r2SCAN+rVV10 run on amorphous SiO2 with 4.1 Si-CH3 per nm², etch step (*O)2Si(CH3)2 + HF(g) + HF(g) → (*O)SiF(CH3)2 + *OH + HF(g) (HF breaking the Si-O back bond, with a second HF as the proton's relay), at the Si that starts bonded to O at 1.64, O at 1.65, C at 1.84 and C at 1.85 Å, whose 1.65 Å bond breaks, 1.45 nm² cell (remark: one patch of a glass that a learned potential made; one site of one small amorphous model) finished: pre-reaction highest occupied energy level of the slab with respect to vacuum = -7.25 eV, slab LUMO energy vs. vacuum before the reaction step = -1.11 eV